| Formula | Case | Theory | Remark | Segregation energy from substitutional solution in bulk rhodium (negative when the solute is bound) [eV] |
|---|---|---|---|---|
| Ru impurity at the Σ5 (310)[001] symmetric tilt grain boundary in face-centered cubic Rh | solute at the Rh site with the most free volume, 1 atom per 0.91 nm² | r2SCAN | this method missed its lab check | 0.27 |